| compound | symmetry | system | theory | remark | E_f [eV atom⁻¹] |
|---|---|---|---|---|---|
| monoclinic Na2VF6 | C2/m | - | DFT (PBE) | - | -2.84 |
| tetragonal CaSrTi2O6 | P4/mmm | - | DFT (LDA) | - | -3.68 |
| trigonal Al4TeSeS2 | P3m1 | - | optB86b-vdW | - | -0.73 |
| orthorhombic Ge2ZrSiO6 | Amm2 | - | MACE-MPA-0 (machine-learned potential) | - | -2.26 |
| tetragonal BaSc2SnO6 | P4/mmm | - | DFT (PBE) | doubtful: it includes the strain energy of another functional's geometry | -2.33 |
| TaW7N8 | Fmm2 | - | DFT (PBE) | doubtful: it includes the strain energy of another functional's geometry | -0.22 |
| orthorhombic SrCdAsI | Pmm2 | - | PBE+D3(BJ) | - | -0.75 |
| tetragonal Hf2Zr2NbN5 | I4/mmm | - | optB88-vdW | doubtful: it includes the strain energy of another functional's geometry | -1.89 |
| rhombohedral TaVSe2 | R-3m | - | DFT (PBE) | doubtful: it includes the strain energy of another functional's geometry | -0.02 |
| Ta3SnS8 | - | freestanding sheet | DFT (r2SCAN) | doubtful: it includes the strain energy of another functional's geometry | -0.94 |
| orthorhombic RuRhPtNi | Pmmm | - | SevenNet-0 (machine-learned potential) | - | 0.04 |
| monoclinic Sb2FeAlO6 | C2/m | - | DFT (PBEsol) | - | -1.59 |
| Pt4Pd2GeSi2 | Immm | - | DFT (PBEsol) | - | -0.64 |
| tetragonal CdHg3I8 | P-42m | - | PET-OMat-S+D3(BJ) (machine-learned potential) | - | -0.64 |
| tetragonal BaCaRuO4 | I4mm | - | MACE-MPA-0 (machine-learned potential) | - | -2.13 |
| Pd2RuNiGe2 | P-6m2 | - | DFT (PBE) | doubtful: it includes the strain energy of another functional's geometry | -0.22 |